Computed values

Crystal	Symmetry	System	Method	Remark	Result
a-SiO2 (4.1 OH/nm²)	-	band of the C-C stretch of CH bonded to two C (mixed with the skeletal bend at CH bonded to two C; bend of CH bonded to two C; the 4th highest in wavenumber of 4 such; one mode per cell) at the reacting site after the step O-H* + SiPh(OMe)3 → O-SiPh(OMe)2* + MeOH, slab model with a cell area of 1.5 nm²	PBEsol	not checked against measurements; one small patch, and a learned potential made the glass; the product may have lower forms	IR band intensity per simulation cell (electric field along the surface normal) 1.5 km/mol
the reaction Ru(CH3)* → Ru(CH2)* + H* on Ru(0001)	-	-	harmonic transition-state theory on optB88-vdW//rev-vdW-DF2	the same calculation in rev-vdW-DF2 missed its lab check on barriers	log10 of the forward rate constant in s⁻¹ at 200 °C 6.0; log10 of the forward rate constant in s⁻¹ at 300 °C 6.9; log10 of the forward rate constant in s⁻¹ at 400 °C 7.6; log10(k_rev/s⁻¹) at 300 °C, per site at unit coverages 7.8
AlSb	F-43m	B on Sb's site, charge -2, no free-carrier scattering	PBEsol (partly with r2SCAN force constants) + T-matrix and Boltzmann transport	the same calculation in r2SCAN missed its lab check on dopants that give free carriers; the defect's scattering is probably a little low	defect density required to reduce the lattice thermal conductivity by 10% at 300 K 7.6e+18 cm⁻³; defect density required to reduce the lattice thermal conductivity by 50% at 300 K 1.2e+20 cm⁻³
Al	Fm-3m	jump of one host Al atom into a neighboring Al vacancy, 2.83 Å jump with fractional vector 0, 0.5, 0.5	r2SCAN + a wind-force scattering model	this method missed its lab check	wind effective valence times resistivity, K, with the current parallel to the atomic jump (negative sign for a wind force along the electron flow) -81 μΩ-cm
unimolecular decomposition SnBrI2⁻ → I + SnBrI⁻ in vacuum	-	-	ωB97M-V//ωB97X-D3(BJ)	not checked against measurements	D(0 K) 2.98 eV
gaseous SnMe3(tBu)	-	name: (tert-butyl)trimethyltin	binary-encounter-Bethe (BEB) theory on Hartree-Fock orbitals with an ωB97M-V threshold	not checked against measurements	peak electron-impact total ionization cross section (TICS) 23.6 Å²; peak position of the electron-impact ionization cross section 70 eV
the reaction CHCHCC(C)O* → CCHCC(C)O* + H* on Ir(211)	-	-	optB88-vdW//rev-vdW-DF2	the same calculation in rev-vdW-DF2 missed its lab check	intrinsic activation energy of the surface step, from the adsorbed reactant 0.93 eV
amorphous InGaZnO_x (In/Ga/Zn molar ratio 3/2/1)	-	O atom (bonded to 2 In, 1 Ga and 1 Zn; 3.76 Å from the defect) at an O vacancy holding one H (charge +1; as H on metal; the missing O was bonded to 3 In and 1 Ga; nearest metals In at 1.9 Å, In at 2.2 Å, In at 2.6 Å, Ga at 2.7 Å and In at 3.8 Å)	r2SCAN	such values missed their lab check; a learned potential made the glass	¹⁷O quadrupole coupling C_Q (eQV_zz/h) -2.49 MHz; asymmetry η_Q of the quadrupole coupling tensor 0.57
cyclo[CH2CH2CH2CH2CH]_ads → cyclo[CH2CH2CH2CHCH]_ads + H_ads at the molybdenum (111) surface	-	-	r2SCAN+rVV10//rev-vdW-DF2	not checked against measurements	reaction energy at infinite separation of the adsorbed species -0.66 eV
reaction Mn(OAc)2(g) + e⁻ → Mn(OAc)(g) + OAc⁻(g)	-	-	ωB97M-V//ωB97X-D3(BJ)	not checked against measurements	thermodynamic threshold (T = 0 K) 1.75 eV
gaseous MnF3	-	name: manganese trifluoride	PBE0-D3(BJ)//ωB97X-D3(BJ)	not checked against measurements; the double hybrid and the other functionals disagree	ionisation energy (vertical) 12.44 eV
ε-titanium monoxide	-	-	rev-vdW-DF2	not checked against measurements	Δ_fH at T = 298 K, harmonic, referenced to Ti(s) + O2(g) at p(O2) = 1 bar -2.745 eV/atom
interstitial oxygen near the interface between amorphous HfO2 and the underlying amorphous InGaZn4O7	-	2.8 Å into the amorphous InGaZn4O7 from interface 1, bonded to 1 In + 1 O + 1 Zn at charge +1, bonded to 1 Ga + 3 Zn at charge -2	TASK	one site in one model; a metastable level in HSE06; the glass itself may hold the carrier; the defect moves or rebonds away from this site; its depth differs with its charge; the same calculation in HSE06 missed its lab check	0/-1 CTL referenced to the VBM of amorphous InGaZn4O7 0.64 eV; -1/-2 CTL referenced to the VBM of amorphous InGaZn4O7 0.75 eV
ZnInGaO4 (indium gallium zinc oxide)	No. 160	Rh on the Ga site	HSE06	-	emission FWHM at 300 K for electron capture in charge state +1 0.59 eV
bare W(110)	-	surface W atom (bonded to 10 W, and to Cl of the adsorbate; level with the adsorbate-free surface's top heavy atom; one of 5 alike) beside reacted Si2Cl6 (split into ClSi (on W), Cl2Si (on W) and 3 × Cl (on W)), coverage 0.88 per nm²	RPBE ΔSCF on r2SCAN+rVV10 geometries	its lab check passed, but had no case like this; other products may be lower	W 4f7/2 core-level binding energy (CLBE, Fermi-level reference, aligned to one measured peak) 31.22 eV; tungsten 4f7/2 core-electron binding energy shift (ΔCEBE) from the same level in the substrate -0.17 eV
amorphous indium-gallium oxide (1:2 In:Ga)	-	O atom (bonded to 2 In and 1 Ga; 3.54 Å from the defect) at interstitial H (charge -1; as a hydroxyl; nearest metals In at 2.4 Å, In at 2.7 Å, In at 2.7 Å, In at 2.8 Å and In at 3.0 Å)	LAK on r2SCAN geometries	such values missed their lab check; a learned potential made the glass; it may ionize in a larger cell; metals trap two of the electrons, and in HSE06 such forms are almost never as stable as charge +1; includes a lasting rearrangement of the glass	¹⁷O quadrupole coupling C_Q (eQV_zz/h) -5.28 MHz
wurtzite-type Al0.75Sc0.25N with boron substituted on 8.33% of the cation sites	-	(0001) film, equibiaxial strain -2%, one SQS realization, cell contents Al32Sc12B4N48	r2SCAN+rVV10	-	average Born effective charge of N perpendicular to the c axis -2.69 e; mean Born dynamical charge of N along [0001] or [001] (c axis) -2.85 e
Al–I bond scission on Al-terminated Al3Ti(110) (*Al(CH3CH(CH2)CH3)I2 → *Al(CH3CH(CH2)CH3)I + *I)	-	-	optB88-vdW//rev-vdW-DF2	the same calculation in rev-vdW-DF2 missed its lab check	transition-state level on the energy profile, with the gas-phase reactant as zero -2.10 eV
gaseous CH2NMe2	-	name: dimethylaminomethyl radical	CCSD(T)//ωB97X-D3(BJ)	not checked against measurements; the ion is at best metastable	anion VDE 0.26 eV
monoclinic HfO2	P21/c	Se on O's site, on the O site with 3 Hf neighbours at a mean 2.08 Å, net spin 0 μB at charge 0 and 1 μB at charge -1	r2SCAN	one charge would lose its carrier to a band; the host also self-traps holes; such energies were too low in their lab check	vertical emission energy for recombination of a valence band hole with the defect in charge state -1 3.94 eV
the gas-phase dissociative ionization e⁻ + SiBr(NMe2) → SiBr + NMe2⁺ + 2 e⁻	-	-	CCSD(T)//ωB97X-D3(BJ)	not checked against measurements; a ground state's spin is unsure; the ion is taken intact, though it has a lower isomer	thermodynamic threshold (T = 0 K) 12.98 eV
In2O3 in the amorphous state	-	O atom (bonded to 4 In at 2.11 to 2.36 Å), defect-free, melt-quenched sample 4	HSE06 on r2SCAN geometries	such values missed their lab check; a learned potential made the glass	¹⁷O quadrupole coupling C_Q (eQV_zz/h) -1.97 MHz
tetragonal strontium titanate	-	interstitial H atom, charge +1, atom: O with 1 H at 0.97 Å, 2 Ti at 2.11 Å and 4 Sr at 2.65 to 3.03 Å, 1.0 Å from the defect	r2SCAN	-	QTAIM atomic charge of O in the ground state -1.36 e; change in O Bader charge relative to the perfect crystal -0.05 e
the gas-phase dissociation ZnCl(hmds)⁻ → Zn(hmds) + Cl⁻	-	hmds: bis(trimethylsilyl)amido	ωB97M-V//ωB97X-D3(BJ)	not checked against measurements	D(0 K) 1.79 eV